Calculated properties

ScAlSi in Cmcm
functional: DFT-r2SCAN
formation energy: -0.47 eV/atom

NdTaS3 in #28
functional: DFT-PBE
formation energy: -1.58 eV/atom

Zn2Ru5Se10S2 in #29
functional: DFT-r2SCAN
formation energy: -0.58 eV/atom

BaSr2As2 in #62
functional: DFT-r2SCAN
formation energy: -1.28 eV/atom

Zn3MnO4 in #156
functional: HSE06+D3
formation energy: -1.65 eV/atom

MnFe2Al5 in #139
functional: DFT-r2SCAN
formation energy: -0.21 eV/atom

MnNbBr6 in #162
functional: r2SCAN+U
formation energy: -1.11 eV/atom

La2NbReN6 in R3
functional: r2SCAN+rVV10
formation energy: -1.23 eV/atom

Ta5VSe3 in #59, spin polarization neglected
functional: r2SCAN+rVV10
formation energy: -0.52 eV/atom

rutile HfO2 in #136
functional: r2SCAN+rVV10
formation energy: -3.81 eV/atom
observed: HfO2 (phase not stated): formation enthalpy = -1113.7 kJ/mol

SbNS2F6 in #12
functional: r2SCAN+rVV10
formation energy: -1.66 eV/atom

Rb2NaMnF6 in #139
functional: DFT-PBE
formation energy: -2.71 eV/atom

ZnN2H4Te in #4
functional: DFT-PBE
formation energy: -0.20 eV/atom

LiHCl2 in Pnnm
functional: optB86b-vdW
formation energy: -1.30 eV/atom

Ni2Sb3As3 in R-3
functional: DFT-r2SCAN
formation energy: -0.14 eV/atom

Nb2Ni3CdSn3 in #44
functional: DFT-r2SCAN
formation energy: -0.25 eV/atom